Simulation summary

## H-covered GaN(0001)-2×2 with N adatoms, reaction AlCH3(g) → AlCH3* (adsorption of a growth species), 1.05 nm² cell
RPBE//r2SCAN+rVV10 results
remark: not checked against measurements; a bond of the slab itself opens; includes a rearrangement of the surface
E_ads (negative for exothermic adsorption): -2.52 eV

## AlMe2Cl adsorbed on bare Si(111), with adatoms and rest atoms (2×2), not dissociated, surface concentration 0.65E14 cm-2
HSE06-D3//r2SCAN+rVV10 results
remark: the same calculation in r2SCAN+rVV10 missed its lab check; partly dissociated, with a bond stretched by over 18%; at best metastable, as a reacted form is lower in r2SCAN+rVV10
adsorption energy relative to half a free dimethylaluminum chloride molecule, [AlMe2Cl]2: -1.06 eV